DFT results

Task: estimate the DFT-PBEsol result for Chevrel-phase Mo6NaSe8.
Answer: net spin moment 0.00 Bohr magnetons per atom